Computed values

PtSn, thin film exposing the (101̄0) face, roughly 7 Å in thickness, outermost Sn sites occupied by In by optB88-vdW -> electronic density of states near the Fermi level (within about 0.2 eV) 0.532 states/eV per atom
rhombohedral SnBiSbTe₄ (space group R3m, No. 160) by LAK -> electron effective mass m* 0.11 m_e